Computed values

Crystal  Space group  System  Method  Remark  Result
(101) surface of α-cristobalite SiO$_{2}$ with 4.9 Q³ silanols/nm²  -  band of the Si-O stretch of OH bonded to Si (mixed with the motion of the slab's own bonds; bend of OH bonded to Si; the higher in wavenumber of 2 such; 2 modes per cell) at the reacting site before the step O-MoCl4* + BEt3 → O-MoEtCl3* + BEt2Cl (earlier: MoCl5 binds at O-H and loses Cl as HCl), in-plane cell area of 1.6 nm²  rev-vdW-DF2  such values missed their lab check in r2SCAN+rVV10  intensity-weighted harmonic frequency ΣI_iω_i/ΣI_i 948 cm-1
hydroxylated (0001) surface of α-Al$_{2}$O$_{3}$ at a bridging OH coverage of 15.3 nm⁻²  -  gain peak (mostly the C-C stretch of CH bonded to two C) in the infrared difference spectrum (after less before, reacting groups only, field normal to the surface, 20 cm-1 line width) of the step O-H* + SiPh(OMe)3 → O-SiPh(OMe)2* + MeOH, in-plane cell area of 1.4 nm²  r²SCAN+rVV10  such values missed their lab check in r2SCAN+rVV10; the product may have lower forms  harmonic frequency ω 1141 cm-1
hydroxylated monoclinic HfO2(-111), with 2.3 terminal OH and 2.3 bridging OH per nm²  -  band of the O-H stretch of OH bonded to Hf (one mode per cell) at the reacting site before the step O-H* + O-MoO2Cl* → (O)2MoO2* + HCl (earlier: MoO2Cl2 binds at O-H and loses Cl as HCl), 1.3 nm² cell  PBEsol  such values missed their lab check in r2SCAN+rVV10; other bonds also changed, which the equation doesn't show  harmonic frequency ω 3707 cm-1
bare Mo(110)  -  band of the antisymmetric C-H stretch of CH3 bonded to three Mo (one mode per cell) at the reacting site after the step GaMe3 → GaMe2* + Me*, 1.1 nm² cell  PBEsol  such values missed their lab check in r2SCAN+rVV10; the product may have lower forms  harmonic frequency ω 2676 cm-1
a-InGaZnO$_{4}$ (6.9 OH/nm²)  -  band of the Ga-O stretch of O bonded to Ga and Si (mixed with the Si-O stretch of O bonded to Ga and Si; 2 modes per cell) at the reacting site after the step O-H* + O-SiH2(NEt2)* → (O)2SiH2* + HNEt2 (earlier: SiH2(NEt2)2 binds at O-H and loses NEt2 as HNEt2), in-plane cell area of 1.2 nm²  PBEsol  such values missed their lab check in r2SCAN+rVV10; one small patch, and a learned potential made the glass; the product may have lower forms  intensity-weighted harmonic frequency ΣI_iω_i/ΣI_i 529 cm-1
(0001) surface of β-Si$_{3}$N$_{4}$ bearing 6.0 NH$_{2}$ and 6.0 NH per square nanometer  -  band of the symmetric N-H stretch of weakly hydrogen-bonded NH2 bonded to Hf and Si (2 modes per cell) at the reacting site after the step N-HfCl3* + N2H4 → N-HfCl2(NHNH2)* + HCl (earlier: HfCl4 binds at N-H and loses Cl as HCl), in-plane cell area of 1.5 nm²  rev-vdW-DF2  such values missed their lab check in r2SCAN+rVV10; the product may have lower forms  intensity-weighted harmonic frequency ΣI_iω_i/ΣI_i 3326 cm-1
OH/4H-SiC(0001) (1 ML, Si on-top sites)  -  band of the O-H stretch of hydrogen-bonded OH bonded to Si (the 3rd highest in wavenumber of 3 such; one mode per cell) at the reacting site after the step O-H* + HfCl4 → O-HfCl3* + HCl, in-plane cell area of 1.0 nm²  r²SCAN+rVV10  an idealized termination; the product may have lower forms  harmonic frequency ω 3423 cm-1; ω$_{harm}$ (D in place of H) 2497 cm-1
zinc-blende GaAs  F-43m  N on As's site next to S on As's site, charge +1, Cs symmetry, local vibrational mode: the 2nd highest of 3  r²SCAN  the cell may be too small  harmonic frequency ω 448 cm-1; vibrational wavenumber in the harmonic approximation using a cell with 64 sites and a single k point 454 cm-1; harmonic wavenumber after ¹⁴N → ¹⁵N isotopic substitution at the defect N atom 434 cm-1
H-passivated Si(100)-2×1 surface made up of H–Si–Si–H dimers  -  band of the C-H stretch of CH bonded to two C and Ru (4 modes per cell) at the reacting site after the step Si-H* + Ru(EtCp)(dmpd) → Si-Ru(EtCp)* + Hdmpd (dmpd = 2,4-dimethylpentadienyl), in-plane cell area of 1.2 nm²  PBEsol  the product may have lower forms  intensity-weighted harmonic frequency ΣI_iω_i/ΣI_i 3138 cm-1
wurtzite aluminium nitride  P6$_{3}$mc, #186  complex of a nitrogen self-interstitial and yttrium replacing aluminum, charge -1, Cs symmetry, local vibrational mode: the highest of 2  PBEsol at r²SCAN's lattice  -  harmonic frequency ω 1121 cm-1
Ir(111) with no preadsorbed species  -  band of the bend of CH bonded to two C and Ru (the 5th highest in wavenumber of 5 such; 3 modes per cell) at the reacting site after the step Ru(EtCp)2 → C14H17Ru* + H* (Ru(EtCp)2 dissociates at a C-H bond of an ethyl's CH3), in-plane cell area of 1.0 nm²  PBEsol  such values missed their lab check in r2SCAN+rVV10; the product may have lower forms  intensity-weighted harmonic frequency ΣI_iω_i/ΣI_i 796 cm-1